Ru(0001) bonded to scheelite-structured BaWO4(001)
functional: r2SCAN+rVV10
remark: this method failed a lab check: a work of adhesion's change between two substrates
work of separation: 0.890 J/m²
work of adhesion (at most twice the metal's surface energy): 0.886 J/m²
contact angle: 137 degrees

AuZn(100)/Ca4Sb2O(001) interface
functional: r2SCAN+rVV10
remark: this method failed a lab check: work of separation
work of separation: 1.32 J/m²

Al(111) bonded to Li-terminated γ-LiAlO2-structured LiAlO2(101)
functional: r2SCAN+rVV10
remark: this method failed a lab check: a work of adhesion's change between two substrates
work of separation: 0.820 J/m²
work of adhesion (at most twice the metal's surface energy): 0.815 J/m²
contact angle: 102 degrees

Fm-3m LiI(100) on P63/mmc Li3P(0001), fit 3
functional: r2SCAN+rVV10
work of separation: 0.306 J/m²
shortest distance across: 2.42 Å
interface dipole: 0.161 eV

F-43m SiC(110) on F-43m GaN(110)
functional: r2SCAN+rVV10
work of separation: 5.52 J/m²
shortest distance across: 1.79 Å
interface dipole: 0.935 eV

Be(10-11)/ZnCN2(110) interface
functional: r2SCAN+rVV10
remark: this method failed a lab check: work of separation
work of separation: 0.876 J/m²

Ru2Si(100)/Bi2S3(100) interface
functional: r2SCAN+rVV10
remark: this method failed a lab check: work of separation
work of separation: 2.40 J/m²

Fe(110) bonded to S-terminated 211 MAX-structured Ti2SC(0001)
functional: r2SCAN+rVV10
work of separation: 2.94 J/m²
work of adhesion (at most twice the metal's surface energy): 2.94 J/m²
contact angle: 88.1 degrees
spacing: 1.95 Å

V2AlC(0001)/GaS(0001) interface
functional: r2SCAN+rVV10
remark: this method failed a lab check: work of separation
work of separation: 1.63 J/m²

P63/mmc Tl(10-11) on Cmcm Hf3AlN(001)
functional: r2SCAN+rVV10
work of separation: 1.78 J/m²
shortest distance across: 2.77 Å
contact potential: -0.433 eV

WSe2(0001)/LiNbO2(0001) interface
functional: r2SCAN+rVV10
work of separation: 0.547 J/m²
shortest distance across: 2.82 Å
interface dipole: 2.36 eV

RbErO2(0001)/cubic HfO2(111) interface
functional: r2SCAN+rVV10
work of separation: 0.244 J/m²
shortest distance across: 3.35 Å
interface dipole: -1.17 eV

Fddd TiSi2(111) on Fm-3m NbN(100)
functional: r2SCAN+rVV10
work of separation: 1.66 J/m²
shortest distance across: 1.85 Å
contact potential: 1.44 eV

Cu2CdSnTe4(101)/SrAl4O7(110) interface
functional: r2SCAN+rVV10
work of separation: 1.03 J/m²
shortest distance across: 2.08 Å
interface dipole: 1.41 eV

SrMg(110)/Cu(110) interface, lattice match 2
functional: r2SCAN+rVV10
work of separation: 2.24 J/m²
shortest distance across: 2.51 Å
contact potential: -1.61 eV

InGaO3(11-20)/CuInS2(101) interface
functional: r2SCAN+rVV10
work of separation: 0.980 J/m²
shortest distance across: 2.01 Å
interface dipole: -0.912 eV

Pnnm FeAs2(010) on R3m InGaZnO4(11-20)
functional: r2SCAN+rVV10
work of separation: 0.765 J/m²
shortest distance across: 1.75 Å
interface dipole: 0.329 eV

Zr3Al3C5(0001)/TaS2(0001) interface
functional: r2SCAN+rVV10
work of separation: 2.97 J/m²
shortest distance across: 2.31 Å
contact potential: -3.29 eV

Al(100)/RuB2(001) interface, lattice match 4
functional: r2SCAN+rVV10
work of separation: 3.96 J/m²
shortest distance across: 2.15 Å
contact potential: 0.791 eV

P63mc GaN(10-10) on P42/mcm AgTaF6(001)
functional: r2SCAN+rVV10
work of separation: 0.867 J/m²
shortest distance across: 2.13 Å
interface dipole: 0.570 eV

cubic CsPbBr3(100)/PtS2(0001) interface
functional: r2SCAN+rVV10
work of separation: 0.289 J/m²
shortest distance across: 3.22 Å
interface dipole: 0.0265 eV

ZrNi3(10-11)/Th3N4(0001) interface
functional: r2SCAN+rVV10
remark: this method failed a lab check: work of separation
work of separation: 2.48 J/m²

rhombohedral Ga2O3(01-12)/cubic ZnS(110) interface
functional: r2SCAN+rVV10
work of separation: 0.545 J/m²
shortest distance across: 2.00 Å
interface dipole: -0.857 eV

I4/mmm Ca2ZnN2(001) on I-4 Cu2ZnSnS4(001)
functional: r2SCAN+rVV10
work of separation: 1.37 J/m²
shortest distance across: 1.96 Å
interface dipole: -2.61 eV